Ca6Tl5F2 in I4/mmm, wavelength: 633, thickness: 10 by r²SCAN+rVV10, for the best-conducting or the mean polarisation -> energy of the lowest-lying plasmon mode for the most conducting or the mean polarization 7.02 eV
BiTe2 in P-3m1, wavelength: 250, thickness: 10 by PBEsol, for the best-conducting or the mean polarisation -> energy of the lowest-lying plasmon mode for the most conducting or the mean polarization 5.15 eV